gas-phase ligand exchange Cu(P(CH3)3)(acac) + Si2H6 → CuH(P(CH3)3) + CH3C(O)CHC(CH3)OSiH2SiH3, acac: acetylacetonate by r2SCAN-D4//ωB97X-D3(BJ) (remark: not checked against measurements) -> ΔH_rxn at 298 K 102.4 kJ/mol
F migration (inward) at tetragonal WSi2(112) (Si termination), F coverage 4.8 nm⁻² (4 per cell), least strongly bound atom, lowest-energy subsurface site at depth ≤ 2.15 Å → lowest-energy site at depth 2.15–4.3 Å, others stay on the surface by RPBE + harmonic transition-state theory on rescaled rev-vdW-DF2 geometries and vibrations (remark: not checked against measurements; a host atom moved far off its site) -> decadic logarithm of the 200 °C rate coefficient in s⁻¹ -17.9, decadic logarithm of the 300 °C rate coefficient in s⁻¹ -12.5, decadic logarithm of the 400 °C rate coefficient in s⁻¹ -8.7
zircon-type hafnium silicate, W_{Si} defect by HSE06 hybrid DFT -> minimum W–O interatomic distance in charge state -1 1.91 Å, off-center displacement of W (charge state -1) 0.00 Å, minimum W–O interatomic distance in charge state -4 1.88 Å, off-center displacement of W (charge state -4) 0.46 Å
ScAl (#221), Co_{Sc} defect by RPBE on r2SCAN geometries -> Co magnetic moment 0.04 μB
amorphous InGaO_x (In/Ga = 3/1), O atom (bonded to 3 In; 3.36 Å from the defect) at an O vacancy with one H 2.3 Å away (charge -1; as H on metal; the missing O was bonded to 4 In; the metals nearest to the vacant site are Ga at 1.6 Å, In at 2.2 Å, In at 2.3 Å, In at 2.6 Å and In at 3.7 Å) by LAK on r2SCAN geometries (remark: such values missed their lab check; a learned potential made the glass; it may ionize in a larger cell; metals trap two of the electrons, and in HSE06 such forms are almost never as stable as charge +1) -> NQCC C_Q for ¹⁷O 3.64 MHz
gallium nitride, H_{i}-Sc_{Ga}, charge -1, atom: Sc with 1 H at 1.86 Å and 4 N at 2.08 to 2.14 Å, part of the defect by r2SCAN ΔSCF (remark: such values missed their lab check, which had only other elements) -> Sc 2p core-level shift with respect to Sc_Ga in the 0 charge state -0.74 eV, initial-state term of ΔE_B(Sc 2p) (reference: Sc on the Ga site, defect charge 0) -0.69 eV, final-state contribution to the Sc 2p core-level shift relative to Sc on the Ga site in charge state 0 -0.05 eV
additional molybdenum atom in the amorphous MgAl2O4 matrix, charge state 0, ground-state site in each structural model, averaged over models by DD-PBE0 on r2SCAN geometries (remark: not checked against measurements; a learned potential made the glass) -> dissolution energy with respect to a free Mo atom 0.11 eV
polar o-phase (Pca21) ZrO2 (111) layer between two grounded Au (111) contacts, 6 cation planes thick, fcc Au strained to fit the film, abrupt single-domain model, polarization counted from cubic fluorite, at the interface that the polarization points away from by r2SCAN+rVV10 (remark: not checked against measurements; the electrode is strained by up to 6.8%; an electrode reconstructed) -> areal density of O(film)–Au(electrode) contacts 4.4 per nm², length of the shortest contact between oxygen in the film and gold in the electrode 2.16 Å, mean interfacial bond length between film O and electrode Au 2.18 Å, areal density of Zr(film)–Au(electrode) contacts 15.3 per nm², length of the shortest contact between zirconium in the film and gold in the electrode 3.45 Å, mean interfacial bond length between film Zr and electrode Au 3.62 Å
bilayer of H-WSeTe (Te-W-Se from the bottom) on H-WSeTe (Se-W-Te from the bottom) in AbA BcB stacking, atomic planes listed from the bottom, A/B/C for anions and a/b/c for cations by r2SCAN+rVV10 (remark: not checked against measurements) -> VBM at K relative to the vacuum level above -5.524 eV, share of the VBM partial charge density in layer 1 from the bottom 1 %, share of the VBM partial charge density in layer 2 from the bottom 99 %, conduction-band minimum (CBM) located 0.58 of the way from Γ to K, measured from the upper-surface vacuum level -4.097 eV, fraction of the CBM probability density in layer 1 from the bottom 58 %, fraction of the CBM probability density in layer 2 from the bottom 42 %
hydroxylated monoclinic ZrO2(001) with 7.5 bridging OH/nm², reaction O-Hf(NMe2)3* + H2O → O-Hf(NMe2)2(OH)* + HNMe2 (co-reactant's ligand exchange; following O-H* + Hf(NMe2)4 → O-Hf(NMe2)3* + HNMe2; the grafted Hf is bonded to two O and one OH of the surface), slab model with a 1.07 nm² lateral cell by rev-vdW-DF2//r2SCAN+rVV10 (remark: r2SCAN+rVV10 missed its lab check on barriers; the path ends above the lowest product, and the step's own rise may be far lower) -> overall reaction barrier, maximum energy rise from any state to a subsequent state, including product desorption 0.94 eV
adlayer of atomic Si on Al/Cu-terminated θ-CuAl2(101), slab area 1.41 × 10⁻¹⁴ cm² per cell by optB88-vdW//rev-vdW-DF2 (remark: not checked against measurements; lies above a mixture of thinner and denser layers in rev-vdW-DF2) -> E_form per adsorbate (mean, 10.7 nm⁻², reference states SiH4(g), H2(g)) 0.08 eV
[In(H2O)6]³⁺(aq) + C3H6NO2⁻(aq) ⇌ [In(C3H7NO2)(OH)(H2O)4]²⁺(aq) + H2O, ligand, in any protonation state: L-alaninate by LC-ωPBE-D3(BJ)/SMD//B3LYP-D4 with no outer waters (remark: the same calculation in ωB97M-V/SMD missed its lab check; the method's mean absolute error on like measurements is 10.4 log units) -> log10 K_assoc at T = 25 °C 18.7